DFT results

formula & symmetry & functional & remark & mixing energy relative to Au5Ga2Sn2 and Au5Ga2Pb2 in the P-1 structure [meV/atom] \\
\hline
monoclinic Au5Ga2SnPb & Cm, #8 & vdW-DF-cx & doubtful: it includes the strain energy of another functional's geometry & 1.826 \\